RbKSe (space group P42/mmc) | WC (remark: doubtful: it includes the strain energy of another functional's geometry) | formation enthalpy: -1.1 eV/atom
Mn2SrC2 (space group #139) | GGA-PBEsol (remark: doubtful: it relaxed to a cell whose proportions differ from the given one's by over 8%) | volume per atom: 13 A^3/atom
Hg4SSeTe2 (space group R3m) | r²SCAN | volume per atom: 32 A^3/atom
Ru3Ni3Co2 (space group #71) | DFT-LDA | magnetic moment: 0.3 μB/atom
GaAuHf (space group #216) | GGA-PBEsol | volume per atom: 20 A^3/atom
Pd3NbMg2 (space group #123), (100) in-plane biaxial strain of +2%, no out-of-plane cell relaxation | MACE-MPA-0 (machine-learned potential) | frequency of the lowest Γ-point optical mode (negative values denote imaginary frequencies): 66.25 1/cm
IrNi3Ta2 (space group #166) | SevenNet-l3i5 (machine-learned potential) | elastic stiffness c44: 72.88 GPa | Poisson's ratio (Voigt–Reuss–Hill average): 0.369 | aggregate compressional wave velocity V_P: 4.770 km/s | polycrystalline shear wave velocity: 2.175 km/s | Debye temperature from elastic wave velocities: 304.0 K
Al2GaInP4 (space group #8), (001)-plane biaxial strain: -1.5% | r²SCAN | cell parameter a: 12.89 Å | lattice parameter b: 3.881 Å | lattice parameter c: 6.898 Å | theoretical density: 3.534 g/cm³ | mean nearest-neighbour distance: 2.367 Å | minimum first-shell distance around In: 2.496 Å
Ba6Te2S3Se (space group #5) | r²SCAN | frequency of the lowest Γ-point optical mode (negative values denote imaginary frequencies): 53.01 1/cm | one-third of the trace of the high-frequency dielectric tensor: 4.814 | n_∞ (orientational average): 2.194
In2La2O2Se3S (space group #26) | HSE | theoretical density: 6.278 g/cm³ | mean nearest-neighbour distance: 2.347 Å | cell parameter a: 5.813 Å | lattice parameter b: 6.264 Å | lattice parameter c: 11.74 Å | mean bond length between the In site and its 2 nearest neighbours: 2.138 Å
SnW2Se5Te (space group #8) | optB88-vdW | volume per atom: 25 A^3/atom
NiSi2 (nickel disilicide) (space group #225), (110)-plane biaxial strain: +2.25% | DFT-LDA (remark: without LO-TO splitting) | highest optical phonon frequency at Γ: 346 1/cm